First-principles data

trigonal AsS2 in P-3m1, spin-orbit: if heavy / r2SCAN meta-GGA / Allen-Dynes logarithmic average frequency ωln (r2SCAN, any SOC correction included): 15.6 meV / clean-limit London penetration depth (r2SCAN, with any spin-orbit correction): 68 nm / r2SCAN superconducting coherence length in the clean limit, including any spin-orbit correction: 51 nm / superconducting gap variation across the Fermi surface (r2SCAN, SOC-corrected where applicable): 77 % / electron–phonon coupling constant times mean square phonon energy (r2SCAN, including any spin–orbit correction): 302 meV²
trigonal YZr2N3 in P-3m1, spin-orbit: if heavy / r2SCAN meta-GGA / Allen-Dynes logarithmic average frequency ωln (r2SCAN, any SOC correction included): 29.4 meV / clean-limit London penetration depth (r2SCAN, with any spin-orbit correction): 47 nm / r2SCAN superconducting coherence length in the clean limit, including any spin-orbit correction: 70 nm / superconducting gap variation across the Fermi surface (r2SCAN, SOC-corrected where applicable): 52 % / electron–phonon coupling constant times mean square phonon energy (r2SCAN, including any spin–orbit correction): 1011 meV²
tetragonal CoNi4Zn2Si8 in I4/mmm, spin-orbit: if heavy / r2SCAN meta-GGA / Allen-Dynes logarithmic average frequency ωln (r2SCAN, any SOC correction included): 18.9 meV / clean-limit London penetration depth (r2SCAN, with any spin-orbit correction): 44 nm / r2SCAN superconducting coherence length in the clean limit, including any spin-orbit correction: 2059 nm / electron–phonon coupling constant times mean square phonon energy (r2SCAN, including any spin–orbit correction): 272 meV²
orthorhombic rhodium germanide, spin-orbit: if heavy / r2SCAN meta-GGA / Allen-Dynes logarithmic average frequency ωln (r2SCAN, any SOC correction included): 11.1 meV / clean-limit London penetration depth (r2SCAN, with any spin-orbit correction): 60 nm / r2SCAN superconducting coherence length in the clean limit, including any spin-orbit correction: 190 nm / superconducting gap variation across the Fermi surface (r2SCAN, SOC-corrected where applicable): 69 % / electron–phonon coupling constant times mean square phonon energy (r2SCAN, including any spin–orbit correction): 150 meV²